Simulation summary

barium yttrium protactinium oxide Ba2YPaO6 in Fm-3m
functional: DFT-r2SCAN
volume: 17.0 Å^3/atom

manganese chromium fluoride MnCrF5 in C2/c
functional: r²SCAN+U
r2SCAN+U BTE phonon MFP at 50% thermal conductivity accumulation at 300 K: 1.7 nm
relative weight of four-phonon processes in the scattering of heat-conducting phonons at 300 K (r2SCAN+U Boltzmann transport): 27.0 %

Li-Gd-Sn compound LiGdSn2 in Cmcm
functional: DFT-r2SCAN
mass density: 7.04 g/cc
E_hull (compound itself excluded from the hull): 74 meV atom⁻¹
atomization energy per atom: 3.54 eV atom⁻¹
DOS at the Fermi level: 0.31 per eV per atom

copper mercury aluminum sulfide CuHg2AlS4 in I-4
functional: an optimally tuned hybrid with spin-orbit coupling
calculated band gap: 1.57 eV

scandium cobalt germanide Sc2CoGe2 in C2/m
functional: DFT-r2SCAN
ΔHf: -0.76 eV atom⁻¹

magnesium nickel germanide MgNi2Ge2 in I4/mmm
functional: Meep, on r²SCAN
wire-grid polarisation extinction ratio for 248 nm light: 24.3 dB
TM transmittance of the wire-grid polarizer at 248 nm: 45 %

Au2GeTe2Se in Imm2
functional: r²SCAN+rVV10
volume: 28.1 Å^3/atom

holmium zinc antimonide Ho2ZnSb4 in P-4m2
functional: DFT-r2SCAN
remark: 4f moments left out
net magnetic moment μ: 0.00 μB/atom